Simulation summary

- bixbyite yttrium(III) oxide, O-site F neighboring O-site F, charge -1, spin 1/2, about C1 symmetry, nucleus: F with 4 Y at 2.34 to 2.49 Å and 1 F at 2.49 Å, part of the defect, 2.34 Å from the atom with the most spin: HSE06 (remark: in a test radical the isotropic part was over 25% off the all-electron value) smallest-magnitude principal value of the ¹⁹F hyperfine tensor 3.51 MHz, ¹⁹F hyperfine A-tensor eigenvalue with the second-largest absolute value 6.62 MHz, principal fluorine-19 hyperfine coupling of greatest magnitude 10.2 MHz, core contribution to the ¹⁹F Fermi-contact hyperfine coupling -0.90 MHz